Task: estimate the PBEsol result for NbP4Ta [Cm].
Answer: V/N 15.6 Å3/atom

Q: What does mBJ give for neutral fluorine at an interstitial site in CdMgO6Zn4 [P1] (24-atom host supercell)?
A: The total magnetic moment per cell is 1 Bohr magnetons and the largest local spin magnetic moment μ_spin is 0.161 Bohr magnetons.